- excess oxygen atom in a-Ta₃₉Al₁₄N₄₇, mean over cells, at the most stable site: r2SCAN (remark: a most stable site has a host atom moved to another place, and a lower one may have been missed; a learned potential made the glass) distance from O to the nearest host atom 1.78 Å, CN(O) 3.7